Y2RhIr3Ge4 [P-4m2] | r2SCAN | Y-4d N(EF) per eV per Y atom 0.66 | Rh-4d N(EF) per eV per Rh atom 0.33 | Ir-5d N(EF) per eV per Ir atom 0.43 | Ge-4s N(EF) per eV per Ge atom 0.035 | Ge-4p N(EF) per eV per Ge atom 0.32
Nb8C2N [C2/m] | r2SCAN | Nb-4d N(EF) per eV per Nb atom 0.62 | C-2p N(EF) per eV per C atom 0.081 | N-2p N(EF) per eV per N atom 0.071
FeRh3Ga2 [P-3m1] | r2SCAN | Fe-3d N(EF) per eV per Fe atom 1.07 | Rh-4d N(EF) per eV per Rh atom 0.61 | Ga-4s N(EF) per eV per Ga atom 0.015 | Ga-4p N(EF) per eV per Ga atom 0.11
La4Ru2Sn [Cc] | r2SCAN | La-5d N(EF) per eV per La atom 0.28 | La-4f N(EF) per eV per La atom 0.029 | Ru-4d N(EF) per eV per Ru atom 0.18 | Sn-5s N(EF) per eV per Sn atom 0.012 | Sn-5p N(EF) per eV per Sn atom 0.27
LaCeHgO2 [I4mm] | r2SCAN | La-5d N(EF) per eV per La atom 0.52 | La-4f N(EF) per eV per La atom 0.12 | Ce-5d N(EF) per eV per Ce atom 0.36 | Ce-4f N(EF) per eV per Ce atom 0.53 | Hg-5d N(EF) per eV per Hg atom 0.008 | O-2p N(EF) per eV per O atom 0.047
Hf2TaNi9 [P4/mmm] | r2SCAN | Hf-5d N(EF) per eV per Hf atom 0.44 | Ta-5d N(EF) per eV per Ta atom 2.37 | Ni-3d N(EF) per eV per Ni atom 0.52
Cu2MnSe4 [Imma] | r2SCAN | Cu-3d N(EF) per eV per Cu atom 0.35 | Mn-3d N(EF) per eV per Mn atom 0.28 | Se-4p N(EF) per eV per Se atom 0.55
LaYMg2 [P4/mmm] | r2SCAN | La-5d N(EF) per eV per La atom 1.70 | La-4f N(EF) per eV per La atom 0.15 | Y-4d N(EF) per eV per Y atom 1.47
YTiGe3 [P63/mmc] | r2SCAN | Y-4d N(EF) per eV per Y atom 0.20 | Ti-3d N(EF) per eV per Ti atom 0.55 | Ge-4s N(EF) per eV per Ge atom 0.019 | Ge-4p N(EF) per eV per Ge atom 0.12
Ni2BiTe [P-6m2] | r2SCAN | Ni-3d N(EF) per eV per Ni atom 0.74 | Bi-6s N(EF) per eV per Bi atom 0.090 | Bi-6p N(EF) per eV per Bi atom 0.30 | Te-5s N(EF) per eV per Te atom 0.045 | Te-5p N(EF) per eV per Te atom 0.49
VFe3Ir12 [P4/mmm] | r2SCAN | V-3d N(EF) per eV per V atom 0.83 | Fe-3d N(EF) per eV per Fe atom 0.55 | Ir-5d N(EF) per eV per Ir atom 0.78
CaPd12 [P6/mmm] | r2SCAN | Ca-3d N(EF) per eV per Ca atom 0.089 | Pd-4d N(EF) per eV per Pd atom 1.23
Sc5Hf5Sn6 [Amm2] | r2SCAN | Sc-3d N(EF) per eV per Sc atom 0.80 | Hf-5d N(EF) per eV per Hf atom 0.61 | Sn-5s N(EF) per eV per Sn atom 0.003 | Sn-5p N(EF) per eV per Sn atom 0.053
Gd5Ge3C [P63/mcm] | r2SCAN | Gd-5d N(EF) per eV per Gd atom 0.59 | Gd-4f N(EF) per eV per Gd atom 0.040 | Ge-4s N(EF) per eV per Ge atom 0.008 | Ge-4p N(EF) per eV per Ge atom 0.60 | C-2p N(EF) per eV per C atom 0.50
Sr3Pt7Zn2 [R-3m] | r2SCAN | Sr-4d N(EF) per eV per Sr atom 0.25 | Pt-5d N(EF) per eV per Pt atom 0.39 | Zn-3d N(EF) per eV per Zn atom 0.011
ScZrCo4 [F-43m] | r2SCAN | Sc-3d N(EF) per eV per Sc atom 0.53 | Zr-4d N(EF) per eV per Zr atom 0.57 | Co-3d N(EF) per eV per Co atom 0.73